Computed values

Compound; Symmetry; System; Method; Remark; Highest optical phonon frequency at Γ [cm^-1]
Cd3Se2Te; Cmc21; -3.6% uniaxial strain along [100]; bond-order (force field); without LO-TO splitting; 230